DFT results

| crystal | space group | system | method | remark | result |
|---|---|---|---|---|---|
| NaCl | Fm-3m | shear plane (111), shear direction [11-2], remaining stresses zero | r2SCAN meta-GGA | - | τ_true(γ = 1.4%) 0.28 GPa; τ_true(γ = 3.5%) 0.70 GPa; τ_true(γ = 7%) 1.39 GPa; τ_true(γ = 10.5%) 2.07 GPa; τ_true(γ = 14%) 2.71 GPa; τ_true(γ = 17.5%) 3.29 GPa |
| SiC | P63mc | nickel on the silicon sublattice at the Si core of a basal 90° Shockley partial, 4H polytype, Burgers vector 1/3⟨1-100⟩, line along ⟨11-20⟩, glide plane (0001), core structure: glide set, with the single-period reconstruction, one defect per 12.3 Å of line | HSE06 on r²SCAN geometries | not checked against measurements | Fermi level above the bulk VBM at which the defect in the bulk changes between charge states 0 and -1 0.82 eV; Fermi level above the bulk VBM at which the defect in the bulk changes between charge states -1 and -2 2.28 eV |
| (CH3)3CNH2* on Cl-precovered Ru(0001), 5.9 Cl nm⁻² | - | surface cell area 1.02 nm² | rev-vdW-DF2 | this method missed its lab check on clean surfaces | chemisorption or physisorption energy (negative if bound) -1.29 eV; ΔE_ads relative to the clean surface (positive = weaker adsorption) 0.15 eV |
| reaction SiH3CH3* → CH3* + SiH3* on Si-terminated PtSi(011) (axes b < a < c) precovered with 4.4 PF3 per nm² | - | surface cell area 1.58 nm² | harmonic transition-state theory on r²SCAN+rVV10//rev-vdW-DF2 | the same calculation in rev-vdW-DF2 missed its lab check on clean surfaces' barriers; the layer rearranges into a lower form than its reference; an adsorbed state may be short-lived; counts from the reactant's rearranged layer; the search may have missed a lower arrangement of the layer | log10 of the backward rate constant in site⁻¹ s⁻¹ at 300 °C and unit coverages -10.0 |
| bare rutile GeO2(110) | - | ordered monolayer of the alcohol C10H5F17O (R-OH → RO* + H*, R = 1H,1H,2H,2H-perfluorodecyl, H* on a surface anion) | BEEF-vdW on rev-vdW-DF2 geometries | not checked against measurements; sensitive to the slab's thickness; a small difference, which magnifies errors | ΔE_rxn per additional molecule for a coverage change from 2.24 to 2.80 nm⁻² (exothermic if negative) -2.3 eV |
| CuAl2 | I4/mcm | aluminum-site tungsten (W(Al)), θ phase, 96-atom host supercell | r2SCAN meta-GGA | - | highest eigenvalue of the force-dipole tensor -1.2 eV |
| monolayer HfS2 on a polar monolayer of CuGaP2Se6 | - | √3×√3 on 1×1 cells, rotated by 30°, the polar layer strained to fit, the polar layer's dipole away from HfS2, which lies on its side without the Cu | rev-vdW-DF2 with spin-orbit coupling | not checked against measurements | VBM w.r.t. upper vacuum, at Γ (folded supercell zone) -5.772 eV; share of the VBM partial charge density in layer 1 from the bottom 100 %; share of the VBM partial charge density in layer 2 from the bottom 0.00 %; conduction band edge at M in the supercell's folded zone, relative to the vacuum above -5.360 eV; projected weight of the lowest-energy conduction band state on layer 1 from the bottom 2 %; projected weight of the lowest-energy conduction band state on layer 2 from the bottom 98 % |
| SiGe (F-43m) with Mn on 6.25% of the Si sites (1.5×10²¹ cm⁻³) | - | ordered alloy, periodic array of neutral dopants, at the undoped r2SCAN lattice, no spin-orbit coupling | LAK on r²SCAN geometries | not checked against measurements; its carriers are neither clearly free nor bound | doping-induced shift of the lowest sublevel of the split Ec (minority spin, ↓) -0.001 eV; spectral weight carried by the lowest level split from the bottom of the conduction band, for minority spin 78 %; doping-induced shift of the second-lowest level of the split conduction band edge (minority spin) 0.498 eV; minority-spin spectral weight of the second-lowest level of the split conduction band edge 7 % |
| amorphous In-Ga-Zn oxide (In:Ga:Zn = 1:3:6) | - | O atom (bonded to 1 In, 1 Ga and 1 Zn at 1.81 to 2.13 Å), defect-free, quenched sample 5 | r2SCAN meta-GGA | such values missed their lab check; a learned potential made the glass; the sign means little, as η is near 1 | ¹⁷O quadrupolar coupling constant C_Q -3.84 MHz; quadrupolar asymmetry parameter ηQ 0.98 |
| clean Mo(110) surface | - | C atom (bonded to H and 2 C, and to 2 Mo of the surface; C-C 1.48 to 1.52 Å, C-surface Mo 2.24 to 2.61 Å) of intact adsorbed CoCp2, at a coverage of 0.89/nm² | RPBE ΔSCF on r²SCAN+rVV10 geometries | its lab check passed, but had no case like this; partly dissociated, with a bond stretched by over 18% | EB(C 1s) (EF = 0, calibrated to one experimental line) 284.11 eV |
| amorphous In-Zn-O with In:Zn = 5:1 | - | O atom (bonded to 4 In; 3.48 Å from the defect) at interstitial H (charge -1; as a hydroxyl; nearest metals Zn at 2.5 Å, In at 2.7 Å, In at 2.9 Å, In at 2.9 Å and In at 3.1 Å) | HSE06 on r²SCAN geometries | such values missed their lab check; a learned potential made the glass; it may ionize in a larger cell; metals trap two of the electrons, and in HSE06 such forms are almost never as stable as charge +1; includes a lasting rearrangement of the glass | ¹⁷O quadrupolar coupling constant C_Q -2.54 MHz |
| amorphous Ga-Zn-O with Ga:Zn = 2:1 | - | Zn atom (with a share of the trapped electrons; neighbours O at 1.99, 2.02 and 2.26 Å; nearest metal Ga at 2.41 Å; 2.09 Å from the defect) at an O vacancy (charge 0; the missing O was bonded to 2 Ga and 2 Zn; nearest metals Zn at 2.1 Å, Ga at 2.2 Å, Ga at 2.2 Å, Zn at 2.3 Å and Ga at 3.5 Å) | HSE06 ΔSCF on r²SCAN geometries | not checked against measurements; a learned potential made the glass | Zn 2p chemical shift in binding energy, referenced to the average of all Zn sites in the defect-free film -0.02 eV |
| vacant C site near the interface of SiO2 on 4H-SiC(1-100) | - | in 4H-SiC, 2.0 Å from interface 1, site coordinated by 4 Si | r2SCAN meta-GGA | one site in one model; the defect moves or rebonds away from this site; includes a wider rearrangement of the stack; the same calculation in HSE06 missed its lab check | +2/+1 CTL referenced to the 4H-SiC VBM 1.07 eV |
| amorphous phase of In-Ga-Zn-O with 2:3:1 cation stoichiometry | - | O atom (bonded to 1 In, 1 Ga and 1 Zn; 3.60 Å from the defect) at an O vacancy holding one H (charge +1; as H on metal; the missing O was bonded to 1 In and 2 Ga; nearest metals Ga at 1.6 Å, In at 2.5 Å, Ga at 2.8 Å, Ga at 2.8 Å and In at 3.2 Å) | r2SCAN meta-GGA | such values missed their lab check; a learned potential made the glass; includes a lasting rearrangement of the glass; the sign means little, as η is near 1 | ¹⁷O quadrupolar coupling constant C_Q 4.70 MHz; quadrupolar asymmetry parameter ηQ 0.92 |
| amorphous SiBCN with 8% H (modelled as Si28B24N54C8H10) | - | reaction B-C + CH3OH → B-OCH3 + H-C of one molecule with one B-C bond, at one 1.65 Å bond picked for a low transition state, with the attacked B bonded to 2 N and 1 C, and the leaving C to 3 B and 1 Si at angles of 103°, 113° and 117° to the bond | PBE0-D3(BJ) on r²SCAN+rVV10 geometries | the same calculation in r2SCAN+rVV10 missed its lab check on reaction energies; the glass is a bond-switching model; this glass's gap and easiest reactions may be those of defects | ΔEr with respect to the isolated gas molecule and the empty glass host (exothermic if < 0) -1.14 eV |
| amorphous In-Zn oxide (In:Zn = 1:2) | - | In atom (bonded to 6 O at 2.12 to 2.34 Å), defect-free, quenched sample 6 | r2SCAN meta-GGA | such values missed their lab check, which had only other elements; a learned potential made the glass; the sign means little, as η is near 1 | quadrupole coupling constant C_Q of ¹¹⁵In -105 MHz; quadrupolar asymmetry parameter ηQ 0.95 |